[vdW-DF-C09] AlNbCP (P3m1) (remark: doubtful: it includes the strain energy of another functional's geometry): E_f = -0.1 eV/atom
[PBEsol] NbTiHfN3 (I4mm): E_f = -1.6 eV/atom
[SevenNet-0 (machine-learned potential)] titanium aluminide (TiAl) (Pnma): E_f = -0.4 eV/atom; vs observed: TiAl (P4/mmm): formation enthalpy -17.4 kcal/mol (298 K)
[r2SCAN] ZrTiNb2N4 (I-4m2): E_f = -1.5 eV/atom
[LDA] AlGa2ScN4 (Cmmm) (remark: doubtful: it includes the strain energy of another functional's geometry): E_f = -1.1 eV/atom
[PBE] ordered In0.5Sc0.5N (R3m): E_f = -0.8 eV/atom
[PET-OMAD-S (machine-learned potential)] perovskite AlTi3C: E_f = -0.6 eV/atom
[LDA] MgPb2S3 (P-3m1): E_f = -0.9 eV/atom